DFT results

compound  space group  case  theory  remark  result
amorphous 4:1:1 indium-gallium-zinc oxide  -  O atom (neighbours In at 2.14 Å (which has 5 O), In at 2.18 Å (5 O), In at 2.22 Å (4 O), In at 2.23 Å (5 O); 2.48 Å from the defect) at an O vacancy (charge 0; the missing O was bonded to 3 In; nearest metals In at 1.5 Å, In at 1.9 Å, In at 2.9 Å, In at 3.5 Å and In at 3.7 Å), spectral broadening 1 eV, measured ZnO peak used as the energy calibration standard  r²SCAN with half a core hole  such values missed their lab check; a learned potential made the glass; the structure isn't a minimum in HSE06  O K-edge onset energy (σ = 0.25 Mb) 531.14 eV; center of gravity of the O K-edge absorption from 528 to 548 eV 538.31 eV; E$_{peak}$ (O K-edge XAS, peak 1 of 2) 533.4 eV; energy of the 2nd of 2 peaks in the O K-edge XANES 539.4 eV
a regular In-O bond near the interface of amorphous Al2O3 on amorphous In3GaZn2O8  -  3.3 Å into the amorphous In3GaZn2O8 from interface 2, total charge 0, reaction: among the atoms of In-O + HF, a step that breaks Zn-O and O-H and forms Zn-O, Zn-O and O-H  r²SCAN+rVV10  one path at one site in one model; a more direct path may be much lower; not checked against measurements  forward activation energy 1.07 eV; barrier height for the reverse reaction 1.41 eV
amorphous 3:1:2 indium-gallium-zinc oxide  -  O atom (bonded to 2 In and 1 Zn; 3.91 Å from the defect) at interstitial H (charge -1; as H on metal; nearest metals Zn at 1.7 Å, In at 2.0 Å, Ga at 2.9 Å, Zn at 2.9 Å and Zn at 3.2 Å)  LAK on r²SCAN geometries  such values missed their lab check; a learned potential made the glass; usually not the lowest form at this charge  ¹⁷O quadrupolar coupling constant C_Q -3.17 MHz
[Co(OH)$_{3}$(H$_{2}$O)$_{2}$]- in aqueous media  -  trigonal bipyramidal, quartet  B3LYP-D4/C-PCM with 12 explicit outer waters  -  average Co–OH bond length 1.981 Å; mean bond length ⟨Co–O$_{w}$⟩ 2.349 Å; ⟨n$_{HB}$⟩ donated to outer-shell waters 6; average hydrogen-bond number ⟨N$_{HB}$⟩ (donor: outer waters, acceptor: solute) 8
clean Si(001)-2×1, with one Sb atom just under the site  -  reaction PH3(g) → PH2* + H* (dissociative adsorption) at the two atoms of one dimer (bare Si and bare Si), 2.36 nm² cell  r²SCAN+rVV10  -  d(P–Si) at the TS (bond formed) 2.28 Å; d(H–Si) at the TS (bond formed) 1.98 Å; TS bond length of the P–H bond that is cleaved 1.60 Å; minimum possible magnitude of the imaginary frequency at the saddle point 915 cm⁻¹
3C-SiC  F-43m  Be on C's site  DD-RSH-CAM  a charge may not be stable  ZPL energy for hole capture by the 0 charge state 1.38 eV; E$_{rel}$ (h⁺ capture at q = 0) 0.42 eV; ⟨ħω⟩ (h⁺ capture, initial q = 0) 78 meV; lower-bound Huang-Rhys factor for capture of a hole by the defect with charge 0 5.3; classical barrier ΔE$_{b}$ for non-radiative hole capture in the 0 charge state 0.55 eV; luminescence band maximum for radiative capture of a hole by the defect with charge 0 0.96 eV
ZrO$_{2}$:Al,Ti (P21/c monoclinic), Al on 12.5% and Ti on 6.25% of cation sites, compensating vacancies on 3.12% of O sites  -  fully relaxed Zr$_{26}$Al$_{4}$Ti$_{2}$O$_{62}$ supercell, one special quasi-random structure  r²SCAN+rVV10  -  CN_eff(Al) 5.1; mean bond length of aluminum atoms 1.896 Å; CN_eff(Zr) 6.4; mean bond length of zirconium atoms 2.124 Å; CN_eff(Ti) 4.9; mean bond length of titanium atoms 1.925 Å
w-AlN  -  carbon in an interstitial position (C$_{i}$)  DD-RSH-CAM  a lower state may be missing; this method missed its lab check  ε(1-/0) − E$_{v}$ 4.44 eV; E$_{c}$ − ε(1-/0) 1.95 eV; ε(2-/1-) − E$_{v}$ 4.94 eV; E$_{c}$ − ε(2-/1-) 1.46 eV
aqueous conversion of [Ce(C2O4)2(H2O)4]⁻ (dodecahedral, doublet, ligand bound by 4 carboxyl O) to [Ce(C2O4)2(H2O)2]⁻ (trigonal prismatic, doublet, ligand bound by 4 carboxyl O)  -  balanced by liquid water; ligand, in any protonation state: oxalate  r²SCAN-D4/SMD//B3LYP-D4 with no outer waters  not checked against measurements; Ce's f orbital was held fixed, which can move it by several kJ/mol  standard-state Gibbs free energy change (25 °C) 9.7 kJ/mol
electron-induced loss of a singly charged chlorine cation from gas-phase RhCl(CO) leaving neutral Rh(CO) and 2 free electrons  -  -  ωB97M-V//ωB97X-D3(BJ)  not checked against measurements; a ground state's spin is unsure  0 K thermochemical threshold energy 16.27 eV
reduced-density amorphous InGaZnO$_{4}$ (ρ = 5.24 g cm⁻³)  -  O atom (bonded to 2 In and 1 Zn at 1.86 to 2.06 Å), melt-quench model no. 1, without defects  r²SCAN with semicore states  such values missed their lab check; a learned potential made the glass  ¹⁷O quadrupolar coupling constant C_Q 3.04 MHz
gas-phase dissociative ionization e⁻ + WEtCl5 → WCl5⁺ + C2H5 + 2 e⁻  -  -  PBE0-D3(BJ)//ωB97X-D3(BJ)  not checked against measurements  0 K thermochemical threshold energy 9.45 eV
amorphous 1:2:1 indium-gallium-zinc oxide  -  O atom (bonded to 3 Ga and 1 Zn; 2.90 Å from the defect) at an O vacancy (charge 0; the missing O was bonded to 3 Ga; nearest metals Ga at 1.6 Å, Ga at 1.8 Å, Ga at 2.4 Å, Zn at 2.7 Å and Ga at 3.5 Å)  r2SCAN  not checked against measurements; a learned potential made the glass; with the core hole its sign may differ  initial-state oxygen 1s core-electron binding energy minus its mean value in the film without defects -0.02 eV; O 1s binding energy shift in the initial-state approximation, relative to the same atom without the defect 0.03 eV
a shorted capacitor of wurtzite GaN (0001) between Ag(111) electrodes  -  8 cation planes thick, fcc Ag strained to fit the film, abrupt single-domain model  PBEsol on r²SCAN+rVV10 geometries  the same calculation in HSE06 missed its lab check; in GaN, electron barriers came out too high and hole barriers too low  Schottky barrier for electrons Φ$_{Bn}$ (P away from the contact) 1.54 eV; E$_{C}$ − E$_{F}$ at the interface that the polarisation points towards 0.75 eV; Φ$_{p}$ (P pointing away from the interface) 0.40 eV; depth of the valence-band maximum below the electrode Fermi level (P toward the interface) 1.20 eV
α-cristobalite SiO$_{2}$(101) functionalized with 4.9 NH$_{2}$ groups per square nanometer  -  reaction N-H* + SiCl4 → N-SiCl3* + HCl (first ligand exchange), in-plane supercell area of 1.63 nm²  rev-vdW-DF2//r²SCAN+rVV10  r2SCAN+rVV10 missed its lab check on barriers; the surface is metastable, as it has a lower form  transition-state energy above the adsorbed reactants 0.28 eV; TS energy relative to isolated reactants -0.12 eV; reverse barrier height measured from the adsorbed product state 0.13 eV; overall barrier height including desorption, max(E$_{j}$ − E$_{i}$) over all states i and later states j 0.35 eV
Al  #225  fully relaxed (001)[100] shear deformation  PBEsol  the same calculation in r2SCAN missed its lab check; in r2SCAN an instability sets in before the peak  τ$_{ideal}$ (true shear stress, first peak) 4.62 GPa
cyclo[C(CH$_{2}$CH$_{3}$)CH$_{2}$CH$_{2}$CHCH] adsorbate on IrSi(011) with Si termination (axes b < a < c)  -  -  r²SCAN+rVV10//rev-vdW-DF2  the same calculation in rev-vdW-DF2 missed its lab check  ΔE$_{form}$ (ref. CH$_{4}$(g) and H$_{2}$(g)) 5.21 eV
gas-phase GaH$_{3}$(PH$_{3}$) fragmenting into GaH$_{2}$(PH$_{3}$) and atomic hydrogen  -  -  B2GP-PLYP-D3(BJ)//ωB97X-D3(BJ)  not checked against measurements  ΔE$_{diss}$(0 K) 3.37 eV
free-standing HfO$_{2}$ slab (parent phase: polar orthorhombic Pca21, orientation: (101), cation layers: 8)  -  polar c axis, coverage of 1 H$_{2}$O per 36 Å² on each face  r²SCAN+rVV10  not checked against measurements; it may have no barrier to the lower form; only metastable  ⟨d$_{M}$–O⟩ for μ_3-O at the positive polar surface 2.12 Å; average q$_{Bader}$ of O bound to 3 cations (P+ face) -1.31 e; average cation–OH bond length for 1-fold coordinated OH on the positive polar surface 2.01 Å; average Bader charge of OH coordinated to 1 cation on the positively polarized surface -0.68 e; mean metal–OH distance for OH bonded to 2 metal atoms at the positive polar face 2.17 Å; average Bader charge of OH coordinated to 2 cations on the positively polarized surface -0.69 e
amorphous In-Zn-O with In:Zn = 1:1  -  In atom (bonded to 5 O; to 6 O without the defect; 3.19 Å from the defect) at an O vacancy holding two H (charge +2; as one H on metal and a hydroxyl; the missing O was bonded to 4 In; nearest metals In at 2.0 Å, In at 2.1 Å, In at 2.4 Å, In at 2.6 Å and In at 3.5 Å)  LAK on r²SCAN geometries  such values missed their lab check, which had only other elements; a learned potential made the glass; the sign means little, as η is near 1  ¹¹⁵In NMR quadrupolar coupling parameter C_Q 144 MHz
zinc blende Si$_{0.5}$Ge$_{0.5}$  -  fluorine-vacancy pair (F$_{i}$–V$_{Ge}$), atomically ordered alloy, net magnetization 0 μB/cell (q = +1), 1 μB/cell (q = 0)  HSE06  the same atoms are lower as another defect; one charge is never the lowest (negative U); such energies were too low in their lab check  vertical optical emission energy, conduction band to defect, charge +1 before capture 0.79 eV; vertical optical transition energy for hole ionization at q = +1 0.31 eV
the reaction CH3NH* → CH3N* + H* on Al-terminated Al3Ti(110)  -  -  harmonic transition-state theory on r²SCAN+rVV10//rev-vdW-DF2  the same calculation in rev-vdW-DF2 missed its lab check on barriers  log10 k$_{fwd}$ (s⁻¹) at 200 °C 4.9; log10 k$_{fwd}$ (s⁻¹) at 300 °C 6.3; log10 k$_{fwd}$ (s⁻¹) at 400 °C 7.3; lg(k$_{rev}$/s⁻¹) at 300 °C, site-normalised, unit coverages 4.7
amorphous 1:3:6 indium-gallium-zinc oxide  -  Zn atom (bonded to 4 O at 1.95 to 2.01 Å), melt-quench model no. 2, without defects  r2SCAN  such values missed their lab check; a learned potential made the glass  ⁶⁷Zn quadrupolar coupling constant C_Q 19.3 MHz; asymmetry parameter of the nuclear quadrupole interaction 0.84
bare Mo(110) slab  -  surface Mo atom (bonded to 10 Mo, and to Hf of the adsorbate; level with the adsorbate-free surface's top heavy atom) beside the adsorbed product of the step HfCl4 → HfCl3* + Cl*, adsorbate coverage of 0.89 per nm²  PBEsol ΔSCF on r²SCAN+rVV10 geometries  its lab check passed, but had no case like this; the product may have lower forms  Mo 3d5/2 core-electron binding energy (CEBE) from E$_{F}$ on a scale anchored to one measured line 227.50 eV; Mo 3d5/2 chemical shift referenced to the substrate's own Mo 3d5/2 line -0.39 eV